Computed values

Task: estimate the r2SCAN, at 300 K with vibrations result for Y₃Ni₄Ga₄ [Immm].
Answer: volume at 300 K with vibrations by r2SCAN 17.22 Å³ per atom

Q: What does r2SCAN, at 300 K with vibrations give for lithium orthotitanate (Li₄TiO₄) [Cmcm]?
A: The volume at 300 K with vibrations by r2SCAN is 10.10 Å³ per atom.

Task: estimate the r2SCAN, at 300 K with vibrations result for HfZr₂C₃ [Immm].
Answer: volume at 300 K with vibrations by r2SCAN 12.99 Å³ per atom

Q: What does r2SCAN, at 300 K with vibrations give for SrCu₂GeSe₄ [Ama2]?
A: The volume at 300 K with vibrations by r2SCAN is 24.27 Å³ per atom.

Task: estimate the r2SCAN, at 300 K with vibrations result for VCoAs [Pnma].
Answer: volume at 300 K with vibrations by r2SCAN 13.01 Å³ per atom

Task: estimate the r2SCAN, at 300 K with vibrations result for Pd5Al6 [P-3m1].
Answer: volume at 300 K with vibrations by r2SCAN 15.21 Å³ per atom

Task: estimate the r2SCAN, at 300 K with vibrations result for MgRh₂P [Cmcm].
Answer: volume at 300 K with vibrations by r2SCAN 14.41 Å³ per atom

Q: What does r2SCAN, at 300 K with vibrations give for ordered Hf₀.₂₅Ti₀.₇₅N [Pm3̄m]?
A: The volume at 300 K with vibrations by r2SCAN is 10.23 Å³ per atom.